When YbPtGe (Pnma, #62) is calculated with r2SCAN meta-GGA, the reflectance (450 nm) is 39 %, the reflectance (550 nm) is 46 %, the reflectance (633 nm) is 47 % and the reflectance (650 nm) is 48 %.
We ran r2SCAN meta-GGA on CaCu<sub>2</sub>Si (Cmcm, #63) and found that its reflectance (450 nm) is 43 %, its reflectance (550 nm) is 38 %, its reflectance (633 nm) is 43 % and its reflectance (650 nm) is 44 %.
When Ca<sub>5</sub>Al<sub>2</sub> (R-3m, #166) is calculated with r2SCAN meta-GGA, the reflectance (450 nm) is 45 %, the reflectance (550 nm) is 55 %, the reflectance (633 nm) is 56 % and the reflectance (650 nm) is 58 %.
When Ta<sub>2</sub>NiAl (P4mm, #99) is calculated with r2SCAN meta-GGA, the reflectance (450 nm) is 49 %, the reflectance (550 nm) is 54 %, the reflectance (633 nm) is 54 % and the reflectance (650 nm) is 54 %.
We ran r2SCAN meta-GGA on Mg<sub>5</sub>Ga<sub>4</sub>Ge (P4/mmm, #123) and found that its reflectance (450 nm) is 73 %, its reflectance (550 nm) is 76 %, its reflectance (633 nm) is 69 % and its reflectance (650 nm) is 76 %.
We ran r2SCAN meta-GGA on LaRhAl<sub>11</sub> (C2/m, #12) and found that its reflectance (450 nm) is 70 %, its reflectance (550 nm) is 73 %, its reflectance (633 nm) is 75 % and its reflectance (650 nm) is 75 %.
When LuNiBC (P4/nmm) is calculated with r2SCAN meta-GGA, the reflectance (450 nm) is 50 %, the reflectance (550 nm) is 49 %, the reflectance (633 nm) is 50 % and the reflectance (650 nm) is 49 %.
When AgGa<sub>4</sub>Al<sub>3</sub> (C2/m, #12) is calculated with r2SCAN meta-GGA, the reflectance (450 nm) is 87 %, the reflectance (550 nm) is 86 %, the reflectance (633 nm) is 86 % and the reflectance (650 nm) is 86 %.